First-principles data

| formula | space group | case | method | remark | result |
|---|---|---|---|---|---|
| Si(100)-2×1 saturated with one OH and one H per dimer (OH groups aligned on one side of the row) | - | band of the O-H stretch of OH bonded to Si (3 modes per cell) at the reacting site before the step O-H* + HfCl4 → O-HfCl3* + HCl, 1.2 nm² cell | DFT (PBEsol) | - | harmonic band position averaged over modes with intensities as weights 3675 cm-1 |
| germanium (Ge) | Fd-3m | Si substituting for Ge at an extrinsic stacking fault (ESF) on (111), charge 0 | r2SCAN (VASP) | not checked against measurements | segregation energy at the site closest to the fault plane (negative = bound) -0.009 eV |
| amorphous 4:1:1 indium-gallium-zinc oxide | - | O atom (neighbours Ga at 1.82 Å (which has 4 O), Zn at 2.07 Å (5 O), In at 2.10 Å (6 O); 2.65 Å from the defect) at interstitial H (charge -1; as H on metal; nearest metals In at 1.7 Å, In at 2.1 Å, In at 3.1 Å, Ga at 3.2 Å and Ga at 3.4 Å) | HSE06 ΔSCF on r2SCAN geometries | not checked against measurements; a learned potential made the glass; usually not the lowest form at this charge; without the cell's charged background, about 0.2 eV higher per unit of positive charge | EB(O 1s) − ⟨EB(O 1s, defect-free film)⟩ -0.21 eV |
| amorphous InGaZnO4 with 6.9×10¹⁴ OH/cm² | - | bis(ethylcyclopentadienyl)ruthenium adsorbed on a full inhibitor layer of butanethiol (bound by BuSH + OH* → C4H9S* + H2O; 5.2 per nm²), less one molecule per cell,, 1.16 nm² cell | transition-state theory on optB88-vdW//r2SCAN+rVV10 | not checked against measurements; one patch of a glass that a learned potential made; the slab has a lower form; with estimated vibrations | Arrhenius E_des for intact molecular desorption at 250 °C 0.87 eV; log10 of the rate constant for non-dissociative desorption in s⁻¹ at 150 °C 7.8; log10 of the rate constant for non-dissociative desorption in s⁻¹ at 250 °C 9.9; log10 of the rate constant for non-dissociative desorption in s⁻¹ at 350 °C 11.2 |
| gas-phase negative ion formation via e⁻ + Ge(SiCl3)Cl3 → Ge(SiCl3)Cl2 + Cl⁻ | - | - | r2SCAN-D4//ωB97X-D3(BJ) | not checked against measurements | minimum energy thermochemically required for the reaction at 0 K 0.18 eV |
| Rh(NO)⁻ + CO channel of dissociative attachment to Rh(CO)(NO) in the gas phase | - | - | r2SCAN-D4//ωB97X-D3(BJ) | not checked against measurements | minimum energy thermochemically required for the reaction at 0 K 1.27 eV |
| amorphous HfO2 with 6.7×10¹⁴ OH/cm² | - | HfCl4 adsorbed on a full inhibitor layer of (dimethylamino)trimethylsilane (bound by SiMe3(NMe2) + H* → SiC3H9* + C2H7N; 2.5 per nm²), less one molecule per cell,, 1.19 nm² cell | optB88-vdW//r2SCAN+rVV10 | not checked against measurements; includes a rearrangement of the surface; one patch of a glass that a learned potential made | energy change on adsorption of the intact molecule (negative if bound) -2.37 eV |
| bare Ru(0001) | - | band of the rock of CH2 bonded to C and S (mixed with the rock of CH3 bonded to C; one mode per cell) at the reacting site after the step EtSH → SEt* + H* (EtSH dissociates at a bond to H), 1.0 nm² cell | rev-vdW-DF2 | not checked against measurements; the product may have lower forms | integrated IR absorption intensity per cell, polarised along the surface normal 0.0 km/mol |
| gas-phase dissociative electron attachment e⁻ + (SiMeCl2)2 → CH3SiCl2SiCl2 + CH3⁻ | - | parent molecule: 1,1,2,2-tetrachloro-1,2-dimethyldisilane | B2GP-PLYP-D3(BJ)//ωB97X-D3(BJ) | not checked against measurements | minimum energy thermochemically required for the reaction at 0 K 3.79 eV |
| gaseous RuF2Cl2⁻ | - | anion of: dichlorodifluororuthenium | ωB97M-V//ωB97X-D3(BJ) | - | ground-state 2S + 1 value 4 |
| GaMe3 adsorbed on a free monolayer of h-BN | - | coverage 0.74 per nm², intact | RPBE-D3//r2SCAN+rVV10 | not checked against measurements | electronic adsorption energy ΔE_ads, exothermic negative -0.44 eV |
| the gas-phase protolysis MoCl4 + (CH3)2NNH2 → Mo(CH3N(CH3)NH)Cl3 + HCl | - | - | ωB97M-V//ωB97X-D3(BJ) | this method missed its lab check on activation energies; the saddle lies below the separated products | Δ‡H at 298 K (triplet PES, referenced to separated reactants) -34.0 kJ mol⁻¹ |
| a free-standing (111) film of 5 cation layers cut from monoclinic (P21/c) ZrO2 | - | at -3% biaxial strain, bare | one-shot HSE06 on r2SCAN+rVV10 orbitals and geometries | not checked against measurements; the k-mesh can miss a band edge | energy from the valence band maximum to the vacuum level (average of both surfaces) 8.07 eV; electron affinity averaged over both surfaces 2.57 eV; theoretical band gap (counting any surface states) 5.50 eV |
| isolated Cu adatom on Cu(111) biaxially compressed by 3% | - | - | transition-state theory on r2SCAN+rVV10 | not checked against measurements; only a scale, as the barrier is under 3 kT | Γ_hop per path in the easiest direction at 25 °C 3.9e+11 s⁻¹; Γ_hop per path in the easiest direction at 100 °C 5.4e+11 s⁻¹; Γ_hop per path in the easiest direction at 250 °C 7.7e+11 s⁻¹; Γ_hop per path in the easiest direction at 400 °C 9.5e+11 s⁻¹ |
| (101) surface of α-cristobalite SiO2 with a single-silanol density of 4.9 nm⁻² | - | N atom (in a molecule with no bond to the surface; bonded to 2 C; accepting an H bond from O) of intact adsorbed 1,2,4-triazole, coverage 0.61 per nm² | PBEsol ΔSCF on r2SCAN+rVV10 geometries | not checked against measurements | core-level N 1s binding-energy shift (relative to N bonded to 2 C in gaseous triazole) 0.42 eV |
| pristine W(110) | - | H2O adsorbed on a full inhibitor layer of butanethiol (bound by BuSH → C4H9* + S* + ½ H2; 2.7 per nm²), 1.48 nm² cell | transition-state theory on optB88-vdW//r2SCAN+rVV10 | r2SCAN+rVV10 missed its lab check on layers' densities and losses; includes a rearrangement of the surface | Arrhenius E_des for intact molecular desorption at 250 °C 0.42 eV; log10 of the rate constant for non-dissociative desorption in s⁻¹ at 150 °C 10.8; log10 of the rate constant for non-dissociative desorption in s⁻¹ at 250 °C 11.8; log10 of the rate constant for non-dissociative desorption in s⁻¹ at 350 °C 12.4; log10 of the rate constant for non-dissociative desorption in s⁻¹ at 450 °C 12.9 |